1. F-terminated α-cristobalite SiO2(101) (4.9 F nm⁻²), etch step (*O)3SiF + HF(g) + H2O(g) → (*O)2SiF2 + *OH + H2O(g) (HF breaking the Si-O back bond, with H2O as the proton's relay), simulation box with 1.63 nm² in-plane area: rev-vdW-DF2//r2SCAN+rVV10 (remark: not checked against measurements; a better way to the gas may need less) energy required to desorb the volatile reaction product 0.59 eV
2. the reaction CH3C(C)CHC(CH3)CHO* + O* → CH3C(C)CC(CH3)CHO* + OH* on Ru(10-11): optB88-vdW//rev-vdW-DF2 (remark: the same calculation in rev-vdW-DF2 missed its lab check) E_act vs. separately adsorbed reactants 1.82 eV
3. gaseous CuO2, name: copper dioxide: ωB97M-V//ωB97X-D3(BJ) (remark: the doublet is spin-contaminated, so the true gap may differ much; a ground state's spin is unsure) electronic energy difference E(doublet) − E(quartet) 0.08 eV
4. cubic HgPd [P2_13], r2SCAN-optimized geometry: r2SCAN with spin–orbit coupling + Boltzmann transport with a constant mean free path (remark: the same calculation in r2SCAN missed its lab check) apparent carrier concentration from the magnitude of the mean Hall coefficient at 295 K 3.98 ×10²² cm⁻³, Hall mobility at 295 K divided by the mean free path in nm 1.13 cm2/V·s
5. the gas-phase dissociation Si(nBu)F3 → Si(nBu)F2 + F: PBE0-D3(BJ)//ωB97X-D3(BJ) (remark: not checked against measurements) BDE(0 K) 6.78 eV
6. the gas-phase reaction In(NEtMe)3 → In(NHMe)(NEtMe)2 + C2H4: transition-state theory on ωB97M(2)//PBE0-D3(BJ) (remark: not checked against measurements) log10 k∞ (s⁻¹) at 200 °C -15.7, log10 k∞ (s⁻¹) at 300 °C -10.6, log10 k∞ (s⁻¹) at 400 °C -7.1
7. CH2CNHCH2 adsorbate on Co(0001): rev-vdW-DF2 (remark: this method missed its lab check) formation energy w.r.t. CH4(g) + NH3(g) + H2(g) 3.17 eV
8. freestanding (110)-oriented cubic fluorite CeO2 (Fm-3m) film 8 cation layers thick, 2 HF adsorbed on each surface per 42 Å² cell: one-shot HSE06 on r2SCAN+rVV10 orbitals and geometries (remark: not checked against measurements) surface formation energy (mean of both faces, relative to the crystal and free HF at 0 K) -0.10 J m-2, energy relative to the bulk cubic (fluorite, Fm-3m) phase and free HF at 0 K -33.8 meV per cation, E_ads per HF on the clean slab (negative if exothermic) -1.646 eV
9. amorphous phase of InGaZnO4 (270 K/ps quench), Ga atom (bonded to 4 O; 3.36 Å from the defect) at interstitial H (charge -1; as a hydroxyl; nearest metals Zn at 2.5 Å, In at 2.7 Å, Ga at 2.9 Å, In at 3.0 Å and In at 3.0 Å): HSE06 on r2SCAN geometries (remark: such values missed their lab check; a learned potential made the glass; it may ionize in a larger cell; metals trap two of the electrons, and in HSE06 such forms are almost never as stable as charge +1; the sign means little, as η is near 1) ⁷¹Ga quadrupolar coupling constant C_Q -12.2 MHz
10. cubic Al [Fm-3m], freestanding [110]-oriented nanowire, 1 nm in diameter,, temperature 300 K, axial current flow, 14 atoms in the 1D unit cell: RPBE on rescaled r2SCAN geometries (remark: not checked against measurements) conductance in the ballistic limit 15.9 G₀, ballistic conductance normalised to cross-sectional area 1.51 ×10¹⁵ S/m², ballistic conductance per unit area normalised by its bulk value 1.05, ratio of electrical conductivity to that of the bulk for a common constant relaxation time 0.925
11. clean molybdenum (110) surface, reaction C2H5S* + H2 → EtSH + H* at a full inhibitor layer of ethanethiol (bound by EtSH → C2H5S* + ½ H2; 5.9 per nm²), supercell area 1.54 nm², p_gas = 10 Pa: transition-state theory on rev-vdW-DF2//r2SCAN+rVV10 (remark: r2SCAN+rVV10 missed its lab check on layers' densities and losses; a higher saddle may lie on the way; an unconfirmed saddle; with estimated vibrations) log10 of the reactive sticking probability at 250 °C -12.1
12. N dangling bond (backed by two Si) with added H near the interface of nitrided SiO2 on Si(110), located in Si, interface 2 at a distance of 0.2 Å: DFT (r2SCAN) (remark: one site in one model; the defect moves or rebonds away from this site; a lower structure may be missing; the same calculation in HSE06 missed its lab check) binding energy of H relative to a free H atom (positive if bound), charge state 0 before and after binding 3.35 eV, energy required to remove H as a free atom with EF at the top of the Si valence band 3.01 eV, energy gained on binding a free hydrogen atom when the Fermi level lies at silicon mid-gap 3.35 eV, dissociation energy to release a free H atom with the Fermi level at the CBM of Si (positive if bound) 3.35 eV
13. LaF3(0001), ligand transfer F* + HCl → Cl* + HF, which hands Cl to a top La atom (originally bonded to 9 F), 1.33 nm² cell: transition-state theory on r2SCAN+rVV10 (remark: this method missed its lab check on barriers; the products lie above the transition state) log10 of the unimolecular rate constant in s⁻¹ at 150 °C, adsorbed state to transition state 10.4, log10 of the unimolecular rate constant in s⁻¹ at 250 °C, adsorbed state to transition state 10.8, log10 of the unimolecular rate constant in s⁻¹ at 350 °C, adsorbed state to transition state 11.0
14. TiF3(OH2)⁺ formation from gas-phase TiF4(OH2) (e⁻ + TiF4(OH2) → TiF3(OH2)⁺ + F + 2e⁻): PBE0-D3(BJ)//ωB97X-D3(BJ) (remark: not checked against measurements) thermochemical threshold at 0 K 12.82 eV
15. cubic AlSb [F-43m], Y substituting for Al at an intrinsic stacking fault (ISF) on (111), net charge 0 e: r2SCAN (VASP) net atomic charge of Y from Bader analysis, site nearest the fault plane 1.7 e, closest yttrium–antimony contact at the position nearest the plane of the fault 2.946 angstrom, Y off-site displacement (site nearest the fault plane) 0.11 angstrom, Bader charge on Y in the bulk-like region far from the fault 1.7 e, minimum Y–Sb distance far from the fault plane 2.941 angstrom, distance of the Y atom from its ideal site in the bulk-like region far from the fault 0.02 angstrom
16. amorphous Si3N4 with 4.3 F and 4.3 NH per nm², band of the N-H stretch of weakly hydrogen-bonded NH bonded to two Si (one mode per cell), computational cell 1.2 nm² in area: r2SCAN+rVV10 (remark: such values missed their lab check in r2SCAN+rVV10; one small patch, and a learned potential made the glass) harmonic frequency ω 3542 cm^-1, harmonic frequency ω of the deuterated analog (D for H) 2592 cm^-1
17. wz-Al0.75Sc0.25N with a cation-site La concentration of 8.33%, (0001) film, -2% epitaxial strain, one Al32Sc12La4N48 SQS supercell: r2SCAN+rVV10 (remark: not checked against measurements) a-axis length 3.226 angstrom, unit-cell dimension along the c axis 5.192 angstrom
18. Cu2O(100) with 5.6 bridging OH per nm² (a model of copper's native oxide), reaction O-H* + Ru(tmm)(CO)3 → O-Ru(CO)3(tmm·H)* (Ru(tmm)(CO)3 = tricarbonyl(trimethylenemethane)ruthenium) at a full inhibitor layer of bis(dimethylamino)dimethylsilane (bound by SiMe2(NMe2)2 + H* → SiC4H12N* + C2H7N; 1.4 per nm²), 1.43 nm² cell: r2SCAN+rVV10 r‡(H–C) for the reacting atoms 1.41 angstrom, r‡(Ru–O) for the reacting atoms 2.22 angstrom, r‡(O–H) for the reacting atoms 1.20 angstrom, r‡(Ru–C) for the reacting atoms 3.23 angstrom
19. am-Ga2O3, O atom (bonded to 3 Ga; 2.58 Å from the defect) at an O vacancy holding two H (charge 0; as two H on metals; the missing O was bonded to 3 Ga; nearest metals Ga at 1.6 Å, Ga at 1.8 Å, Ga at 2.7 Å, Ga at 2.8 Å and Ga at 3.4 Å): HSE06 on r2SCAN geometries (remark: such values missed their lab check; a learned potential made the glass) C_Q (e²qQ/h) of ¹⁷O 6.86 MHz
20. gaseous GeMe3Br, name: bromotrimethylgermane: binary-encounter-Bethe (BEB) theory on Hartree-Fock orbitals with an ωB97M-V threshold (remark: not checked against measurements) peak total electron-impact ionisation cross-section 16.3 Å², peak position of the electron-impact ionization cross section 67 eV
21. tetragonal HfO2 in P42/nmc with Si on 6.25% of cation sites, dopants filling adjacent cation planes in sequence, normal to c of the polar phase, variable-cell relaxation to zero stress, Hf30Si2O64 supercell: HSE06 on r2SCAN+rVV10 geometries (remark: not checked against measurements; the tetragonal cell is distorted, and is tetragonal only on average) energy of the highest filled state with respect to the polar Pca2_1 phase's, with the anions as the alignment reference -0.09 eV, conduction-band-minimum shift from the polar Pca21 phase's value, anion-aligned -0.02 eV
22. uncovered monoclinic ZrO2 (-111), etch step *OH + *OH → *O + H2O(g) (H2O forming from OH and a neighbouring OH; once the site has reacted with 2 HBr), periodic surface cell, 1.33 nm² in area: HSE06-D3(BJ)//r2SCAN+rVV10 (remark: not checked against measurements; a better way to the gas may need less) desorption energy of the gaseous reaction product 1.69 eV
23. neutral Y atom interacting with a neutral Pd atom in vacuum, Φ = V/VC, with VC the bare-nucleus Coulomb repulsion, lowest electronic state found: scalar-relativistic r2SCAN (remark: not checked against measurements) φ(r = 2.2 Å) -0.000290
24. bare Si(100) p(2×2) surface with tilted dimers, C atom (in C4H10AlO; bonded to H, O and 2 C) of reacted AlMe2(OiPr) (split into C4H10AlO (on Si) and CH3 (on Si)), areal coverage of 0.85 per square nanometer: r2SCAN on r2SCAN+rVV10 geometries (remark: other products may be lower; less sure, as electrons probably drifted into a level that the hole pulls down) QTAIM charge of C in the presence of the core hole, including the hole's charge -0.64 e, Bader electron gain ΔN of the adsorbate in response to core ionization (overestimates the transferred charge) 0.28